First-principles data

r2SCAN gives ZnIrTeO6 (space group P-31c) an energy of formation of -1.07 eV/atom.
r2SCAN predicts that Y$_6$Zn$_2$Sn (space group Immm) has a computed band gap of 0.00 eV.
r2SCAN predicts that wurtz-stannite Cu$_2$MnSiSe$_4$ has a log moment slope with log volume of 0.09 and a hydrostatic bulk modulus of 66.8 GPa.
r2SCAN predicts that HfCo4Pd (space group F-43m) has a net moment of 1.05 μB/atom.
r2SCAN gives SrCuO2 (space group Cmcm) an electron mass (along c) of 0.86 m_e and an electron mass (along b) of 34 m_e.
r2SCAN predicts that Y2Rh3Al (space group R-3m) has an elastic constant (C11) of 233 GPa, an elastic constant (C12) of 70.4 GPa, an elastic constant (C13) of 98.1 GPa, an elastic constant (C33) of 244 GPa, an elastic constant (C44) of 28.9 GPa and an elastic constant (C14) of 12.5 GPa.
r2SCAN predicts that Sr2HoTaO6 (space group P21/c) (remark: 4f levels left out) has a gap slope with pressure of 14.4 meV/GPa, a computed gap slope with log volume of -2.22 eV, a computed least direct gap slope with log volume of -2.71 eV and a hydrostatic bulk modulus of 154 GPa.
r2SCAN gives Ca2GaRuO6 (space group P21/c) an elastic constant (C44) of 109 GPa, an elastic constant (C55) of 92.2 GPa, an elastic constant (C66) of 81.6 GPa, an elastic constant (C15) of -5.5 GPa, an elastic constant (C25) of -3.4 GPa and an elastic constant (C35) of 5.9 GPa.
r2SCAN gives Zr2MoSi2 (space group P4/mbm) an absorption of a small sphere in water (400 to 700 nm) of 12 μm²/μm³ and an absorption of a small sphere in water (700 to 1350 nm) of 4.2 μm²/μm³.
r2SCAN predicts that cubic Ca$_4$Al$_6$O$_{12}$(SO$_4$) has an electrons per atom (filled shells, Al 3p) of 0.7, a band centre from the valence band top (filled shells, Al 3p) of -2.89 eV, an electrons per atom (filled shells, S 3p) of 1.2, a band centre from the valence band top (filled shells, S 3p) of -6.02 eV, an electrons per atom (filled shells, O 2p) of 5.2 and a band centre from the valence band top (filled shells, O 2p) of -2.07 eV.
r2SCAN predicts that Y$_2$RhIrGe$_2$ (space group Pmc2$_1$) has an absorption of a small sphere in water (400 to 700 nm) of 14 μm²/μm³ and an absorption of a small sphere in water (700 to 1350 nm) of 6.1 μm²/μm³.
r²SCAN+rVV10 shifted to the HSE06 gap predicts that Pb(HF)$_2$(AsF$_6$)$_2$ (space group P-1) has a refractive index at long wavelengths of 1.46, an electronic permittivity of 2.13, a refractive index at 589 nm of 1.47, a birefringence at long wavelengths of 0.028, a birefringence at 589 nm of 0.029 and a Abbe number of 69.
r2SCAN gives Hf$_6$MnRu$_5$ (space group Immm) a resistivity times mean free path along worst axis of 22.3 ×10⁻¹⁶ Ω m².
r2SCAN predicts that TaZnAl$_2$ (space group I4/mmm) has an energy of formation of -0.22 eV/atom.
r²SCAN+rVV10 gives La$_3$MgO (space group Cmmm) an elastic constant (C44) of 35.0 GPa, an elastic constant (C55) of 32.1 GPa and an elastic constant (C66) of 22.4 GPa.
r2SCAN predicts that Mg$_2$InSn (space group P4/mmm) has an energy of formation of -0.11 eV/atom.